Calculated properties

| Formula | System | Method | Remark | Result |
|---|---|---|---|---|
| SiO2 on Si(001) (model 3) | Si dangling bond (backed by three Si, a centre of the Pb family) near the interface, 0.9 Å into the Si from interface 1, total charge 0, reaction: Si-H + H2O → Si-OH + H2 | RPBE + transition-state theory with a kT/h prefactor | one path at one site in one model; the reactants have a lower arrangement; not checked against measurements | common logarithm of the forward rate coefficient in s⁻¹, with zero-point correction, at 125 °C 0.9; common logarithm of the forward rate coefficient in s⁻¹, with zero-point correction, at 400 °C 6.0 |
| oxygen vacancy near the interface between nitrided SiO₂ and the polar faces of 4H-SiC | 5.6 Å into the amorphous SiO2 from interface 1, the Si face, (0001), of 4H-SiC against nitrided SiO2, total charge 0, reaction: Si-Si + H2O → Si-OH + H-Si | HSE06 + transition-state theory with a kT/h prefactor | one path at one site in one model; may include a change elsewhere in the stack; not checked against measurements | common logarithm of the forward rate coefficient in s⁻¹, with zero-point correction, at 125 °C -0.2; common logarithm of the forward rate coefficient in s⁻¹, with zero-point correction, at 400 °C 5.4; base-10 logarithm of the reverse rate constant (s⁻¹) including zero-point energy at 125 °C -30.3; base-10 logarithm of the reverse rate constant (s⁻¹) including zero-point energy at 400 °C -12.4 |